Within r2SCAN, FeB-type titanium monosilicide (Pnma, no. 62) is found to have a r2SCAN electron-phonon resistivity at 300 K in the lowest-resistivity direction of 20.27 μΩ·cm, a resistivity ratio of the least conductive to the most conductive direction at the r2SCAN level of 1.05, a r2SCAN electron-phonon resistivity at 77 K in the Ziman approximation of 1.56 μΩ·cm, a temperature coefficient of resistivity (TCR) due to electron-phonon scattering at 300 K, calculated with r2SCAN of 0.421 % per K, a Drude mean free time of electrons at 300 K from the r2SCAN functional of 38.9 fs and a r2SCAN plasma frequency of 2.46 eV.
the calcium bismuth oxide CaBi4O9 (P2/c, no. 13) was studied in r2SCAN's bands fitted to HSE06's (with spin-orbit coupling), where its bandgap of the input band structure (HSE06 with SOC) equals 2.13 eV.
Within r2SCAN+DMFT at 600 K with no U on the anions, the calcium manganese telluride CaMnTe2 (P-4m2, no. 115) is found to have a threshold energy hν for an absorption coefficient of 5 per μm (insulator, DMFT) of 2.9 eV, a share of incident solar energy absorbed by a 200 nm thin film in DMFT of 12.2 %, a DMFT-calculated linear absorption coefficient for 633 nm light of 0.0 per μm, a reflectivity at 633 nm (DMFT) of 17 % and a paramagnetic band gap in the DMFT optical calculation of 2.3 eV.
Within r2SCAN, a (21-30)-oriented surface of Ta-Cu-Ga compound Ta2CuGa3 (P6_3/mmc, no. 194) is found to have a surface energy per unit area of 1.82 J m-2.
ZnAlAsS (R3m, no. 160) was studied in r2SCAN+rVV10, where its theoretical density equals 3.93 g/cm³, its energy relative to the most stable decomposition products equals 4 meV atom⁻¹ and its energy of cohesion equals 3.68 eV atom⁻¹.
1T-zirconium ditelluride was studied in r2SCAN+rVV10, where its Λ at κ_cum/κ_L = 0.5 (r2SCAN phonon BTE, 300 K) equals 44.2 nm and its four-phonon contribution to the total scattering rate of heat-carrying phonons at 300 K (BTE, r2SCAN) equals 5.0 %.
A (130)-oriented surface of magnesium cobalt boride Mg2Co5B4 (Pbam, no. 55) was studied in r2SCAN, where its work function Φ equals 4.44 eV.
rock-salt ZrC (Fm-3m) was studied in r2SCAN with spin-orbit coupling, where its E_inv (r2SCAN, negative for inverted bands) equals -1.69 eV.
Within AMSET without the carriers' screening of phonons (r2SCAN's bands fitted to HSE06's, with spin-orbit coupling), the magnesium cadmium selenide MgCd3Se4 (P-43m, no. 215) is found to have an n-type carrier mobility at 600 K computed with AMSET of 104 cm²/Vs, a (S²σ)_max (n-type, T = 600 K, AMSET) of 3.5 μW/(cm K²), a Seebeck coefficient calculated with AMSET at 600 K and an electron concentration of 10¹⁹ cm⁻³ of -162 μV K⁻¹, a peak dimensionless figure of merit for electron carriers at 600 K with an assumed phonon thermal conductivity κ_ph of 0.18, a second-best-axis μ_n at 600 K computed with AMSET of 104 cm²/Vs and a 1/τ_POP (electrons, pure crystal, 600 K) of 101.2 per ps.
Within r2SCAN's bands fitted to HSE06's (with spin-orbit coupling), CsNaGa2H8 (R-3) is found to have a bandgap of the input band structure (HSE06 with SOC) of 6.22 eV.
The (010) surface of ScFe4Si2 (Pnnm) was studied in r2SCAN, where its work function Φ equals 3.76 eV.
the potassium palladium arsenide K2PdAs2 (Cmcm, no. 63) was studied in r2SCAN, where its bulk modulus B_0 equals 23 GPa.